Simulation summary

| crystal | system | functional | shortest bond from adsorbate C to surface Ru [Å] |
|---|---|---|---|
| butanal adsorbed on bare Ru(0001) | 0.99 intact molecules per nm² | rev-vdW-DF2 | 2.18 |